Calculations on RhNi6W (I4/mmm, No. 139) with DFT-r2SCAN (remark: metallic, and in good metals electrons carry most of the heat) yield a Pugh's ratio B/G of 2.37, a longitudinal sound velocity v_L of 5.70 km s⁻¹, a transverse wave speed c_T of 2.96 km s⁻¹, a mean sound speed of 3.31 km s⁻¹, a Debye temperature of 436 K and a lower limit of lattice thermal conductivity of 1.3 W/m-K. With r2SCAN+rVV10 shifted to the HSE06 gap, we obtain for Gd2Cs3Cl9 (P-3m1, No. 164) a n(E ⊥ c) at 589 nm of 1.71 and a refractive index along the c axis at 589 nm of 1.70.